DFT results

rhombohedral Ir₄S₃Sb₄Te (space group R3) / GGA-PBEsol / volume per atom 19.2 Å³/atom
monoclinic CdCuGaS₃ (space group Cc), P1 chemical order, 71% hetero-pairs / SevenNet-0 (machine-learned potential) / volume per atom 21.3 Å³/atom